Relaxed structures from a DFT study of Ta on Si's site at the C core of the 90° Shockley partial in SiC (F-43m)

They can include metastable forms and reference structures, such as a clean host or a free molecule. Learned potentials proposed many of the starting structures, and made any amorphous part.

The defect in the dipole's cell (C288Si287Ta, net moment 1 μB), relaxed in r2SCAN:
576
Lattice="15.0888 -15.1411 0.0158 16.9147 15.1411 -0.0209 0 0 12.3218" pbc="T T T"
C 15.71 -12.928 0.015
Si 17.459 -12.285 0.015
C 12.054 -10.413 0.016
C 17.394 -10.398 0.01
Si 13.837 -9.777 0.014
C 8.441 -7.874 0.018
C 13.823 -7.883 0.009
Si 15.608 -7.254 0.007
Si 10.241 -7.237 0.006
C 15.644 -5.364 0.005
C 20.921 -5.388 0.002
Si 22.69 -4.796 0.016
Si 6.602 -4.693 0.014
Si 12.091 -4.714 0.003
Si 17.43 -4.735 0.002
C 22.732 -2.916 0.013
C 6.527 -2.802 0.009
C 12.196 -2.823 0.001
Si 2.881 -2.197 0.013
Si 14.033 -2.197 0.002
C 2.626 -0.309 0.033
C 14.294 -0.314 0.002
Si 0.825 0.321 0.005
Si 6.054 0.361 0.019
C 16.278 2.211 -0.004
C 27.263 2.172 0.004
Si 29.044 2.834 -0.001
Si 12.825 2.898 -0.002
C 18.154 4.732 -0.001
C 23.547 4.684 0.027
C 12.868 4.765 0.003
Si 25.347 5.342 0.003
Si 14.63 5.377 0.001
Si 19.95 5.354 0.004
C 9.34 7.24 -0.006
C 14.637 7.255 0.004
C 19.968 7.252 0.003
Si 11.104 7.849 0.015
Si 16.404 7.883 -0.002
Si 21.757 7.889 0.008
C 11.08 9.713 0.039
C 16.368 9.768 -0.007
C 21.733 9.79 -0.001
Si 12.827 10.351 -0.001
Si 18.132 10.405 -0.007
C 18.038 12.294 -0.014
Si 14.471 12.903 -0.012
Si 24.489 -2.345 0.139
Si 10.915 0.501 0.138
Si 23.536 2.756 0.056
C 24.979 -0.531 0.519
C 26.434 -0.508 1.169
Si 8.816 0.506 1.167
C 20.031 -10.368 1.531
C 16.491 -7.885 1.546
C 21.775 -7.884 1.536
Si 18.261 -7.252 1.544
Si 23.545 -7.296 1.547
C 12.967 -5.351 1.549
C 18.29 -5.37 1.542
C 7.551 -5.294 1.55
Si 20.064 -4.756 1.543
Si 9.369 -4.659 1.51
Si 14.772 -4.729 1.546
C 20.145 -2.872 1.537
C 14.879 -2.836 1.547
C 9.411 -2.731 1.45
Si 21.917 -2.276 1.548
Si 26.942 -2.339 1.523
Si 11.339 -2.15 1.527
Si 16.695 -2.204 1.538
C 22.158 -0.385 1.486
C 16.935 -0.318 1.524
Si 18.759 0.31 1.496
Si 30.207 0.307 1.522
C 3.262 2.228 1.537
C 13.648 2.22 1.54
C 18.96 2.198 1.526
C 8.45 2.319 1.467
Si 15.425 2.849 1.539
Si 20.792 2.804 1.53
Si 26.245 2.754 1.55
Si 4.984 2.903 1.518
Si 10.201 2.947 1.524
C 15.496 4.737 1.54
C 20.846 4.709 1.541
C 26.238 4.684 1.537
C 10.22 4.796 1.537
Si 6.697 5.401 1.507
Si 11.99 5.381 1.542
Si 17.276 5.366 1.539
C 17.292 7.257 1.54
Si 13.748 7.873 1.545
Si 19.073 7.89 1.541
C 13.715 9.753 1.544
C 19.044 9.786 1.537
Si 15.471 10.385 1.532
Si 20.824 10.431 1.537
C 15.385 12.263 1.517
Si 17.121 12.925 1.523
C 16.913 14.816 1.514
C 13.048 -12.94 1.556
Si 14.815 -12.295 1.557
C 14.738 -10.406 1.553
Si 11.132 -9.799 1.557
Si 16.506 -9.772 1.55
C 11.13 -7.883 1.55
Si 12.93 -7.251 1.551
Si 7.544 -7.226 1.561
C 23.538 -5.449 1.553
Si 25.286 -4.842 1.614
C 3.829 -2.813 1.558
Si 5.614 -2.143 1.571
C 5.341 -0.256 1.615
C 11.757 -0.298 1.589
Si 3.486 0.343 1.567
Si 13.501 0.329 1.558
C 24.376 2.103 1.645
Si 22.653 5.329 1.567
C 11.989 7.245 1.553
C 22.668 7.253 1.55
C 25.247 -2.998 1.693
Si 23.908 0.226 1.839
C 9.094 -0.276 2.894
Ta 27.415 0.199 2.88
Si 8.603 -2.103 3.023
Si 21.335 0.269 3.016
Si 7.58 2.948 3.015
C 7.581 4.802 3.042
C 15.715 -12.93 3.095
Si 17.466 -12.287 3.096
C 12.055 -10.414 3.095
C 17.396 -10.403 3.089
Si 13.837 -9.777 3.092
Si 19.15 -9.761 3.082
C 8.441 -7.877 3.099
C 13.826 -7.883 3.089
C 19.132 -7.889 3.082
Si 15.609 -7.254 3.086
Si 20.895 -7.274 3.078
Si 10.237 -7.226 3.087
C 15.646 -5.365 3.084
C 20.904 -5.417 3.082
C 10.258 -5.3 3.073
Si 22.669 -4.846 3.087
Si 12.082 -4.702 3.088
Si 17.431 -4.735 3.082
Si 6.654 -4.635 3.096
C 22.679 -3.018 3.083
C 27.856 -2.868 3.092
C 12.165 -2.804 3.096
C 17.534 -2.848 3.079
C 6.648 -2.668 3.094
Si 2.873 -2.199 3.092
Si 14.024 -2.19 3.09
Si 19.323 -2.224 3.074
C 29.444 -0.399 3.053
C 2.632 -0.308 3.092
C 14.296 -0.307 3.11
C 19.544 -0.336 3.054
Si 0.833 0.319 3.079
Si 10.866 0.347 3.091
Si 16.103 0.323 3.083
C 11.016 2.238 3.059
C 16.285 2.212 3.076
C 21.655 2.156 3.093
C 27.206 2.257 3.088
C 5.824 2.352 3.07
Si 18.086 2.84 3.071
Si 29.03 2.822 3.071
Si 12.79 2.855 3.074
C 12.847 4.736 3.081
C 18.16 4.734 3.076
C 23.546 4.68 3.128
Si 25.349 5.336 3.091
Si 9.344 5.4 3.072
Si 14.619 5.362 3.08
Si 19.957 5.358 3.081
C 14.63 7.245 3.082
C 9.34 7.254 3.079
C 19.978 7.264 3.08
Si 11.109 7.849 3.097
Si 16.399 7.879 3.08
Si 21.772 7.906 3.086
C 11.092 9.707 3.121
C 16.364 9.765 3.077
C 21.764 9.83 3.078
Si 12.827 10.366 3.086
Si 18.128 10.404 3.076
C 18.032 12.293 3.069
Si 14.519 12.886 3.066
Si 6.017 0.501 3.218
Si 23.529 2.756 3.182
Si 24.36 -2.345 3.256
C 23.854 -0.511 3.722
Si 8.109 0.511 4.252
C 22.307 -0.5 4.398
C 13.04 -12.942 4.632
Si 14.811 -12.3 4.634
C 14.736 -10.409 4.633
C 20.031 -10.363 4.631
Si 11.149 -9.774 4.636
Si 16.505 -9.774 4.63
C 11.14 -7.868 4.627
C 16.489 -7.887 4.627
C 21.779 -7.88 4.619
Si 18.259 -7.255 4.623
Si 23.548 -7.283 4.635
Si 7.543 -7.226 4.64
Si 12.936 -7.245 4.627
C 12.972 -5.35 4.623
C 18.288 -5.375 4.622
C 23.546 -5.427 4.64
C 7.55 -5.297 4.635
Si 20.06 -4.766 4.62
Si 9.366 -4.66 4.625
Si 14.775 -4.729 4.624
C 20.137 -2.892 4.617
C 3.811 -2.832 4.628
C 14.885 -2.84 4.623
C 9.404 -2.733 4.621
Si 21.908 -2.328 4.605
Si 26.967 -2.284 4.649
Si 16.696 -2.204 4.619
Si 5.579 -2.144 4.631
C 16.937 -0.319 4.619
Si 13.436 0.34 4.646
Si 18.738 0.315 4.599
Si 30.204 0.305 4.602
C 3.255 2.228 4.626
C 13.636 2.222 4.619
C 18.947 2.205 4.614
C 8.44 2.322 4.55
Si 15.423 2.846 4.615
Si 20.772 2.821 4.618
Si 4.98 2.91 4.622
Si 10.195 2.902 4.597
C 15.493 4.735 4.619
C 20.839 4.721 4.625
C 26.271 4.736 4.638
C 10.217 4.768 4.607
Si 22.646 5.342 4.648
Si 6.7 5.4 4.593
Si 11.985 5.371 4.623
Si 17.275 5.363 4.617
C 11.988 7.238 4.634
C 17.291 7.253 4.619
C 22.665 7.261 4.631
Si 13.748 7.869 4.622
Si 19.072 7.885 4.62
C 13.717 9.748 4.622
C 19.04 9.779 4.616
Si 15.472 10.385 4.622
Si 20.818 10.421 4.616
C 15.387 12.266 4.619
Si 17.125 12.927 4.614
C 16.927 14.82 4.611
Si 25.301 -4.826 4.678
C 25.282 -2.971 4.732
Si 11.296 -2.152 4.652
C 26.73 -0.398 4.652
C 5.168 -0.282 4.685
C 11.576 -0.268 4.694
Si 3.425 0.334 4.652
C 24.546 2.148 4.748
Si 26.315 2.842 4.655
Si 24.966 0.274 4.973
C 7.828 -0.283 5.962
Si 21.506 0.263 6.041
Si 19.334 -2.221 6.148
Si 8.322 -2.136 6.095
C 19.629 -0.338 6.097
C 29.375 -0.341 6.144
Si 16.091 0.323 6.15
Si 27.584 0.281 6.133
C 21.684 2.161 6.136
C 5.875 2.257 6.147
Si 7.589 2.934 6.103
C 7.58 4.79 6.127
Si 9.345 5.386 6.146
C 15.713 -12.927 6.178
Si 17.461 -12.284 6.177
C 12.055 -10.411 6.176
C 17.396 -10.397 6.171
Si 13.838 -9.776 6.174
Si 19.149 -9.742 6.164
C 8.44 -7.87 6.183
C 13.824 -7.881 6.169
C 19.138 -7.869 6.163
Si 15.608 -7.253 6.168
Si 20.907 -7.255 6.16
Si 10.24 -7.236 6.167
C 15.645 -5.363 6.166
C 20.928 -5.381 6.164
C 10.272 -5.324 6.153
Si 22.7 -4.787 6.179
Si 6.602 -4.692 6.175
Si 12.091 -4.713 6.163
Si 17.431 -4.734 6.162
C 22.754 -2.9 6.179
C 27.854 -2.919 6.174
C 6.527 -2.801 6.17
C 12.195 -2.822 6.161
C 17.537 -2.845 6.159
Si 2.883 -2.197 6.179
Si 14.033 -2.197 6.162
C 2.631 -0.309 6.204
C 14.293 -0.313 6.163
Si 0.832 0.322 6.182
Si 6.054 0.362 6.18
C 16.277 2.212 6.157
C 27.264 2.171 6.176
C 11.072 2.347 6.153
Si 18.078 2.842 6.153
Si 23.533 2.764 6.23
Si 29.045 2.835 6.162
Si 12.825 2.898 6.159
C 18.154 4.733 6.16
C 23.546 4.689 6.191
C 12.868 4.765 6.163
Si 25.346 5.348 6.175
Si 14.63 5.377 6.161
Si 19.949 5.355 6.165
C 9.341 7.242 6.155
C 14.637 7.256 6.163
C 19.968 7.253 6.164
Si 11.105 7.851 6.176
Si 16.404 7.883 6.162
Si 21.757 7.889 6.169
C 11.084 9.715 6.202
C 16.369 9.767 6.162
C 21.733 9.791 6.159
Si 12.831 10.352 6.166
Si 18.133 10.405 6.158
C 18.04 12.294 6.155
Si 14.481 12.904 6.151
Si 24.522 -2.322 6.327
Si 10.915 0.501 6.299
C 25.051 -0.498 6.78
Si 8.816 0.506 7.328
C 26.582 -0.491 7.498
C 9.412 -2.73 7.611
C 22.16 -0.38 7.639
C 8.45 2.319 7.627
C 13.054 -12.935 7.715
Si 14.817 -12.294 7.717
C 14.739 -10.405 7.714
C 20.032 -10.367 7.692
Si 11.13 -9.8 7.717
Si 16.507 -9.771 7.711
C 11.13 -7.883 7.711
C 16.491 -7.885 7.707
C 21.776 -7.883 7.697
Si 12.93 -7.252 7.711
Si 18.261 -7.251 7.704
Si 23.547 -7.295 7.708
Si 7.543 -7.223 7.724
C 12.966 -5.351 7.709
C 18.291 -5.369 7.703
C 23.543 -5.447 7.715
C 7.55 -5.292 7.712
Si 20.065 -4.754 7.703
Si 9.368 -4.658 7.671
Si 14.771 -4.729 7.707
C 20.146 -2.87 7.695
C 3.83 -2.814 7.722
C 14.878 -2.836 7.707
Si 21.919 -2.272 7.706
Si 26.965 -2.328 7.718
Si 11.339 -2.15 7.688
Si 16.694 -2.204 7.697
Si 5.615 -2.143 7.733
C 16.934 -0.318 7.684
Si 3.49 0.344 7.733
Si 13.501 0.329 7.719
Si 18.757 0.31 7.655
Si 30.185 0.312 7.688
C 3.263 2.229 7.699
C 13.648 2.22 7.7
C 18.958 2.199 7.687
Si 26.264 2.738 7.719
Si 15.425 2.85 7.699
Si 20.79 2.806 7.692
Si 4.985 2.904 7.68
Si 10.201 2.946 7.685
C 15.496 4.737 7.701
C 20.845 4.711 7.703
C 26.24 4.675 7.705
C 10.221 4.795 7.697
Si 22.65 5.334 7.729
Si 6.698 5.401 7.668
Si 11.99 5.38 7.703
Si 17.276 5.366 7.701
C 11.99 7.243 7.713
C 17.293 7.256 7.702
C 22.666 7.256 7.712
Si 13.75 7.871 7.706
Si 19.073 7.889 7.702
C 13.717 9.748 7.708
C 19.045 9.785 7.7
Si 15.467 10.392 7.7
Si 20.824 10.43 7.7
C 15.376 12.278 7.692
Si 17.116 12.928 7.692
C 16.897 14.82 7.691
Si 25.292 -4.841 7.78
C 5.343 -0.256 7.779
C 11.757 -0.299 7.75
C 24.377 2.113 7.816
C 25.264 -2.998 7.867
Si 23.902 0.237 8.025
C 9.094 -0.276 9.055
Si 27.397 0.27 9.119
Si 19.15 -9.761 9.243
C 13.823 -7.886 9.249
C 19.131 -7.889 9.243
Si 15.607 -7.256 9.247
Si 20.894 -7.276 9.239
Si 10.236 -7.228 9.248
C 15.644 -5.366 9.245
C 20.902 -5.418 9.242
C 10.258 -5.3 9.234
Si 22.667 -4.849 9.247
Si 12.081 -4.703 9.249
Si 17.429 -4.736 9.242
C 22.671 -3.023 9.241
C 17.532 -2.849 9.238
Si 19.32 -2.225 9.233
Si 8.603 -2.103 9.184
C 19.541 -0.336 9.213
C 29.279 -0.336 9.183
Si 0.827 0.322 9.241
Si 16.103 0.323 9.244
Si 21.332 0.268 9.173
C 11.016 2.238 9.22
C 16.284 2.211 9.237
C 27.241 2.168 9.228
C 5.824 2.352 9.232
Si 18.085 2.839 9.232
Si 29.033 2.822 9.227
Si 7.58 2.947 9.176
Si 12.79 2.854 9.235
C 12.847 4.735 9.242
C 18.159 4.733 9.238
C 7.581 4.801 9.203
Si 9.343 5.398 9.233
Si 14.619 5.361 9.241
Si 19.956 5.358 9.243
C 14.63 7.243 9.244
C 9.339 7.251 9.24
C 19.978 7.263 9.242
Si 16.398 7.88 9.242
Si 21.772 7.906 9.248
C 16.363 9.768 9.239
C 21.765 9.83 9.239
Si 18.128 10.404 9.238
C 18.03 12.294 9.231
Si 14.467 12.915 9.221
C 15.716 -12.927 9.257
Si 17.467 -12.286 9.258
C 12.05 -10.42 9.254
C 17.395 -10.403 9.25
Si 13.834 -9.781 9.252
C 8.44 -7.878 9.26
Si 6.654 -4.634 9.257
C 27.849 -2.905 9.261
C 12.165 -2.804 9.257
C 6.649 -2.667 9.256
Si 2.871 -2.199 9.255
Si 14.024 -2.191 9.251
C 2.628 -0.307 9.255
C 14.296 -0.308 9.271
Si 10.866 0.347 9.252
C 21.654 2.157 9.254
Si 23.525 2.764 9.342
C 23.543 4.687 9.289
Si 25.348 5.336 9.25
Si 11.108 7.844 9.259
C 11.092 9.697 9.284
Si 12.828 10.356 9.252
Si 24.351 -2.35 9.412
Si 6.02 0.502 9.379
C 23.829 -0.516 9.857
Si 8.11 0.511 10.414
C 22.297 -0.507 10.555
C 26.715 -0.38 10.682
Si 30.151 0.309 10.744
C 8.44 2.321 10.711
C 13.037 -12.939 10.791
Si 14.809 -12.3 10.794
C 14.734 -10.41 10.793
C 20.03 -10.364 10.792
Si 11.148 -9.779 10.795
Si 16.503 -9.775 10.79
C 11.139 -7.872 10.787
C 16.487 -7.888 10.788
C 21.777 -7.882 10.78
Si 18.257 -7.256 10.783
Si 23.546 -7.287 10.795
Si 7.543 -7.227 10.8
Si 12.935 -7.247 10.788
C 12.972 -5.352 10.784
C 18.284 -5.378 10.783
C 23.542 -5.432 10.8
C 7.55 -5.297 10.796
Si 20.056 -4.77 10.78
Si 25.298 -4.832 10.835
Si 9.366 -4.661 10.786
Si 14.775 -4.73 10.785
C 20.128 -2.896 10.776
C 3.812 -2.832 10.787
C 14.885 -2.841 10.784
C 9.404 -2.733 10.782
Si 21.897 -2.334 10.762
Si 26.953 -2.272 10.783
Si 11.297 -2.153 10.813
Si 16.696 -2.205 10.78
Si 5.579 -2.144 10.792
C 5.169 -0.283 10.845
C 16.937 -0.319 10.78
Si 3.426 0.335 10.811
Si 13.437 0.34 10.807
Si 18.738 0.314 10.76
C 3.256 2.229 10.787
C 13.636 2.222 10.78
C 18.946 2.204 10.775
Si 15.423 2.846 10.776
Si 20.771 2.819 10.779
Si 26.332 2.815 10.796
Si 4.98 2.909 10.783
Si 10.196 2.901 10.759
C 15.493 4.734 10.781
C 20.838 4.72 10.787
C 26.275 4.717 10.785
C 10.216 4.767 10.768
Si 22.645 5.343 10.809
Si 6.699 5.399 10.754
Si 11.985 5.369 10.785
Si 17.275 5.362 10.779
C 11.988 7.235 10.795
C 17.291 7.252 10.78
C 22.664 7.261 10.793
Si 13.749 7.865 10.785
Si 19.072 7.884 10.781
C 13.718 9.74 10.785
C 19.041 9.778 10.776
Si 15.465 10.394 10.777
Si 20.818 10.421 10.777
C 15.371 12.285 10.768
Si 17.113 12.93 10.768
C 16.889 14.823 10.754
C 25.272 -2.98 10.884
C 11.576 -0.268 10.855
C 24.55 2.143 10.892
Si 24.957 0.256 11.07
C 7.829 -0.283 12.123
Si 21.507 0.257 12.203
Si 27.546 0.28 12.196
Si 19.147 -9.744 12.325
C 19.135 -7.872 12.324
Si 20.903 -7.259 12.321
C 10.273 -5.326 12.314
C 27.844 -2.919 12.318
C 17.536 -2.846 12.321
Si 19.333 -2.223 12.31
Si 8.322 -2.137 12.256
C 19.63 -0.34 12.259
C 29.346 -0.34 12.307
Si 16.092 0.322 12.311
C 21.686 2.156 12.294
C 5.875 2.256 12.307
C 11.072 2.346 12.314
Si 18.079 2.842 12.314
Si 7.589 2.934 12.264
C 7.579 4.789 12.288
Si 9.345 5.386 12.307
